Computed values

Task: estimate the HSE06 result for MgCdNiO4 in Imma, #74.
Answer: computed energy band gap 1.60 eV

Q: What does r²SCAN give for the (100) surface of W8MnAl in Cmmm?
A: The surface energy per unit area is 2.45 J/m².

Task: estimate the r²SCAN result for the (210) surface of orthorhombic ZnGeN2 in Pna21 (remark: may be polar).
Answer: surface energy per unit area 1.97 J/m²

Task: estimate the r²SCAN+rVV10 result for Li2Mo3Se3S in P1, #1.
Answer: bulk modulus K 65 GPa

Q: What does r²SCAN give for Fe7Pt in Im-3m, #229?
A: The net spin moment is 2.47 μ_B/atom.

Task: estimate the band alignment in G0W0 (on r²SCAN's bands) result for the (103) surface of Cs3K3Ba4Ta2O12 in F222.
Answer: IP (G0W0, most stable surface) 3.68 eV and electron affinity χ at the G_0W_0 level -0.46 eV

Q: What does r²SCAN give for MgMo2Si2 in P4/mbm, #127?
A: The formation energy from the elements is -0.35 eV per atom.

Q: What does r²SCAN give for the (102) surface of PaCo2Si2 in I4/mmm?
A: The workfunction is 4.45 eV.

Task: estimate the r²SCAN result for ZnBeTe2 in Pmc21, #26.
Answer: V/N 25.5 Å³/atom

Q: What does r²SCAN give for Pd2IrAsTe2 in Pnma, #62?
A: The modulus of rigidity is 34 GPa and the E-modulus is 94 GPa.

Task: estimate the r²SCAN result for alpha-BaZn2As2.
Answer: net spin moment 0.00 μ_B/atom

Task: estimate the r²SCAN result for GdIn3Ga8ClF35 in P1, #1 (remark: the magnetic order is undecided).
Answer: maximum local magnetic moment 6.82 μB, J_s 0.13 T and energy change from FM to the most stable non-FM ordering 0.0 meV per magnetic atom

Task: estimate the r²SCAN+rVV10 result for Y4PoTe5 in Pmc21, #26.
Answer: bulk modulus K 57 GPa

Q: What does r²SCAN give for the (001) surface of Pd2SiSb in P21/m, #11?
A: The workfunction is 4.72 eV.

Task: estimate the r²SCAN result for Li2TiN2 in P42/nmc, #137.
Answer: formation energy from the elements -1.16 eV per atom

Task: estimate the r²SCAN result for Th8C4O in P3m1, #156.
Answer: net spin moment 0.00 μ_B/atom